DFT results

Formula	Symmetry	Theory	Computed spin-orbit-corrected G0W0 minimum direct gap [eV]	Computed energy of the minimum direct gap above E_g in G₀W₀ with SO coupling [eV]
Bi₂Ga₄O₉	Pbam, orthorhombic	G0W0 from r2SCAN (with r2SCAN's spin-orbit coupling added)	4.68	0.02